Calculated properties

MS2 predicts that Ge2As2STe4 (Cm) (in the Ge2In2STe4 lattice) has a density of states within about 0.2 eV of the Fermi energy of 0.140 states/eV per atom. r²SCAN predicts that Sn2C3Si3 (Pm) has a density of states within about 0.2 eV of the Fermi energy of 0.234 states/eV per atom.